Simulation summary

We ran r²SCAN+rVV10 on rescaled PBEsol geometries on (0001) cleavage through a layer of substitutional Ir on Co sites in Co (P63/mmc) (4.78 Ir atoms/nm² (1 per 4 primitive surface cells), charge-neutral supercell, cleaved between atomic layers 1.98 Å apart) (remark: the same calculation in PBEsol missed its lab check) and found that its change in relaxed cleavage energy per iridium atom (energy of segregation from the crystal to the cleaved surface, negative means embrittlement) is -0.16 eV and its relaxed (W_sep − W_sep,pure)/W_sep,pure is -2.4 %.